Crystal  Space group  Method  Result
Sn$_{2}$ZrCl$_{8}$  No. 12  r2SCAN+rVV10  E_above_hull 34 meV/atom; atomization energy per atom 3.74 eV per atom; density 3.35 g/cm³; SOC-corrected formation energy -1.607 eV per atom
Ba4Ag4Si2Te9  Pbam  r2SCAN+rVV10  elastic stiffness constant C$_{44}$ 18.8 GPa; elastic stiffness constant C$_{55}$ 23.7 GPa; elastic stiffness constant C$_{66}$ 22.4 GPa
Ni$_{9}$Ta$_{2}$La  No. 166  r²SCAN  Ta NQCC (absolute value) 783 MHz; frequency of the uppermost Ta NQR line 168 MHz
Y8NiSe3S4  R-3m  r²SCAN  barycentre of the filled part of the S 3p band referenced to the Fermi energy -5.27 eV
Na2BaCaCl6  R3  r2SCAN+rVV10  energy spacing of the two uppermost valence bands 0.01 eV
IrAlCl$_{6}$  No. 5  r2SCAN+rVV10  electron m* at 3° relative to [101] 1.8 mₑ; m$_{e}$* along b 4.9 mₑ; electron m* at 4° relative to [10$\bar{1}$] 27 mₑ
Al$_{2}$PtBr$_{8}$  No. 12  r2SCAN+rVV10  formation enthalpy -0.95 eV per atom
Fe$_{4}$V$_{5}$P$_{4}$  No. 87  r²SCAN  volume magnetization μ$_{0M}$ 0.87 T; P(E$_{F}$) -50 %
TiNiZnO$_{4}$  No. 74  r2SCAN+U  Zn 3d orbital occupancy per atom 9.9; band center ε_3d − E$_{VBM}$ of occupied Zn states -5.01 eV; Ni 3d orbital occupancy per atom 8.2; band center ε_3d − E$_{VBM}$ of occupied Ni states -2.63 eV; Ti 3d orbital occupancy per atom 1.9; band center ε_3d − E$_{VBM}$ of occupied Ti states -4.17 eV
TlPO3  P21/c  r²SCAN  elastic stiffness constant C$_{11}$ 34.3 GPa; elastic stiffness constant C$_{12}$ 19.4 GPa; elastic stiffness constant C$_{13}$ 27.1 GPa; elastic stiffness constant C$_{22}$ 59.2 GPa; elastic stiffness constant C$_{23}$ 21.4 GPa; elastic stiffness constant C$_{33}$ 43.6 GPa
RbZnIn2Br5  I4/mcm  r2SCAN+rVV10  V$_{zz}$(Rb) 0.45 ×10²¹ V/m²; asymmetry parameter of the electric field gradient at Rb 0.00; Rb NQCC (absolute value) 1.46 MHz; frequency of the uppermost Rb NQR line 0.730 MHz; V$_{zz}$(Zn) -1.30 ×10²¹ V/m²; asymmetry parameter of the electric field gradient at Zn 0.00
Al$_{2}$NiHf$_{3}$N  No. 227  r²SCAN  volume-normalised absorption cross-section of a small spherical particle in water over 400–700 nm 17 μm²/μm³; volume-normalised absorption cross-section of a small spherical particle in water over 700–1350 nm 4.9 μm²/μm³
Ca7Sb3N2  Cmmm  r²SCAN  volume-normalised absorption cross-section of a small spherical particle in water over 400–700 nm 6.3 μm²/μm³; volume-normalised absorption cross-section of a small spherical particle in water over 700–1350 nm 6.4 μm²/μm³
tetragonal sodium thiophosphate  No. 114  r2SCAN shifted to the HSE06 gap  photon energy hν at the 1 per micron onset of direct absorption 4.41 eV; calculated absorption onset energy minus bandgap 1.03 eV; photon energy hν at the 10 per micron onset of direct absorption 5.23 eV; linear absorption coefficient (direct transitions, 589 nm) 0.00 per μm; theoretical maximum power conversion efficiency of a 0.5 μm thick solar cell from direct absorption 0.0 %
Zr$_{4}$GeC$_{2}$  No. 63  r²SCAN  reflectance (λ = 450 nm) 44 %; reflectance (λ = 550 nm) 45 %; reflectance (λ = 633 nm) 43 %; reflectance (λ = 650 nm) 43 %
ZnMgRb$_{2}$P$_{2}$  No. 72  r2SCAN+rVV10 shifted to the HSE06 gap  refractive index along the a axis at 589 nm 2.90; real part of the refractive index for E ∥ b at 589 nm 2.71; refractive index at 589 nm for light polarized along c 2.93
ReRb$_{3}$Br$_{2}$F$_{6}$  No. 12  r2SCAN shifted to the HSE06 gap  refractive index for 589 nm light polarised at an angle of 4° to the a-axis 1.50; real part of the refractive index for E ∥ b at 589 nm 1.52; n(589 nm) nearly ⊥ ab 1.53
Ti4Mn2In5  P2/m  r²SCAN  elastic stiffness constant C$_{11}$ 150 GPa; elastic stiffness constant C$_{12}$ 48.2 GPa; elastic stiffness constant C$_{13}$ 41.3 GPa; elastic stiffness constant C$_{22}$ 160 GPa; elastic stiffness constant C$_{23}$ 46.7 GPa; elastic stiffness constant C$_{33}$ 165 GPa
Ga$_{2}$Hg$_{2}$IBr  No. 26  r2SCAN+rVV10  Bader volume averaged over Hg sites 32.2 Å^3; Bader volume averaged over Ga sites 20.9 Å^3; Bader volume averaged over I sites 40.0 Å^3; Bader volume averaged over Br sites 35.0 Å^3
AlGa$_{4}$Zn  No. 15  r²SCAN  ε$_{2}$^inter(0.5 eV) 183; ε$_{2}$^inter(0.75 eV) 100; ε$_{2}$^inter(1 eV) 65; ε$_{2}$^inter(1.25 eV) 52; ε$_{2}$^inter(1.5 eV) 46; ε$_{2}$^inter(2 eV) 25
Ru$_{5}$V$_{4}$Mg  No. 123  r²SCAN  elastic stiffness constant C$_{11}$ 378 GPa; elastic stiffness constant C$_{12}$ 148 GPa; elastic stiffness constant C$_{13}$ 137 GPa; elastic stiffness constant C$_{33}$ 315 GPa; elastic stiffness constant C$_{44}$ 104 GPa; elastic stiffness constant C$_{66}$ 108 GPa
Sn$_{3}$NiY$_{3}$Ge$_{2}$  No. 189  r²SCAN  minimum nickel–tin bond distance d$_{min}$ 2.73 Å; minimum tin–germanium bond distance d$_{min}$ 2.91 Å; minimum yttrium–nickel bond distance d$_{min}$ 2.97 Å
LaTlK$_{2}$Br$_{6}$  No. 146  r2SCAN+rVV10  V$_{zz}$(Tl) 4.06 ×10²¹ V/m²; asymmetry parameter of the electric field gradient at Tl 0.00; V$_{zz}$(La) 0.74 ×10²¹ V/m²; asymmetry parameter of the electric field gradient at La 0.00; La NQCC (absolute value) 3.68 MHz; frequency of the uppermost La NQR line 0.788 MHz
Ni$_{4}$MgSi$_{6}$  No. 121  r²SCAN  Ni 3d orbital occupancy per atom 8.9; barycentre of the filled part of the Ni 3d band referenced to the Fermi energy -3.51 eV; Si 3p orbital occupancy per atom 2.9; barycentre of the filled part of the Si 3p band referenced to the Fermi energy -4.67 eV
SrFe2OS2  Pmmn  HSE06  calculated E$_{g}$ 2.50 eV
RbLiUBr5  C2/c  r2SCAN+U  minimum lithium–bromine bond distance d$_{min}$ 2.53 Å; minimum uranium–bromine bond distance d$_{min}$ 2.92 Å; minimum rubidium–bromine bond distance d$_{min}$ 3.42 Å
SrCu3Au2  P6/mmm  r²SCAN  average QTAIM charge of Sr 1.42 e; average QTAIM charge of Cu 0.02 e; average QTAIM charge of Au -0.73 e
MnPb$_{2}$TlCl$_{8}$  No. 10  r2SCAN+U+rVV10  average volume per atom 28.5 Å³/atom
GdPmO$_{2}$I$_{2}$  No. 99  r2SCAN+rVV10  formation enthalpy -3.00 eV per atom
Ni$_{6}$HfGe$_{4}$  No. 187  r²SCAN  mean imaginary part of the interband dielectric function from 800 to 2500 nm 35
C$_{15}$H$_{10}$BF$_{2}$NO  No. 2  r2SCAN+rVV10  V$_{zz}$(B) -0.27 ×10²¹ V/m²; asymmetry parameter of the electric field gradient at B 0.58; B NQCC (absolute value) 0.263 MHz; frequency of the uppermost B NQR line 0.139 MHz; V$_{zz}$(O) 14.3 ×10²¹ V/m²; asymmetry parameter of the electric field gradient at O 0.28
Al$_{2}$Zn$_{3}$Ag$_{2}$  No. 12  r²SCAN  electronic density of states at the Fermi level N(E$_{F}$) 0.28 per eV per atom